Calculated properties

compound  system  functional  remark  quadrupole coupling C_Q of ¹⁷O [MHz]
InGaZnO4 (amorphous, quench rate = 270 K/ps)  O atom (bonded to 3 In; 3.78 Å from the defect) at an O vacancy (charge 0; the missing O was bonded to 2 In and 1 Ga; nearest metals Ga at 1.7 Å, In at 2.0 Å, In at 2.5 Å, Zn at 2.9 Å and In at 3.0 Å)  LAK on r2SCAN geometries  such values missed their lab check; a learned potential made the glass  4.26